{"formula": "Ni3Al3Ga", "sg": "R-3m", "xc": "MACE-MPA-0 (machine-learned potential)", "bulk modulus [GPa]": 140}